Q: What does PBEsol on HSE06 geometries give for S on C's site next to vanadium (V, which isn't a vacancy) on Si's site in 4H-SiC [P63mc] (4H polytype, charge +1, spin 1, on the quasi-cubic site of C and the quasi-cubic site of Si, about C3v symmetry, nucleus: V with 4 C at 1.98 to 2.48 Å and 1 S at 2.31 Å, part of the defect and with the most spin) (remark: not checked against measurements)?
A: The CQ(⁵¹V) is -3.42 MHz.

Q: What does r²SCAN ΔSCF give for In on Ga's site next to Sn on Ga's site in wurtzite GaN [P63mc] (charge +1, atom: In with 4 N at 2.09 to 2.13 Å, part of the defect) (remark: such values missed their lab check, which had only other elements)?
A: The In 3d BE shift referenced to the indium-on-gallium defect with charge 0 is 0.45 eV, the initial-state term of ΔEB(In 3d) (reference: In on the Ga site, defect charge 0) is 0.45 eV and the final-state contribution to the In 3d core-level shift relative to In on the Ga site in charge state 0 is 0.00 eV.